With ωB97X-D3(BJ), we obtain for the gas-phase ligand exchange Sc(MeCp)3 + AlCl3 → Sc(MeCp)2Cl + Al(MeCp)Cl2 a distance between the Sc and C atoms of the reacting bond in the first reactant of 2.50 angstrom, a Mayer bond index for the Sc-C bond that reacts in the first reactant of 1.63, a Hirshfeld charge of Sc in the first reactant of 0.42 e, an internuclear distance of the reacting Al–Cl bond in the second reactant of 2.07 angstrom, a BO_Mayer(Al–Cl) of the reacting bond in reactant 2 of 1.27 and a Hirshfeld (stockholder) charge of aluminum in the second reactant of 0.54 e.